A (1 0 0) slab of alpha-cristobalite-like carbon dioxide (10.2-Å-thick slab) was studied in r2SCAN, where its surface energy equals -0.45 J/m2.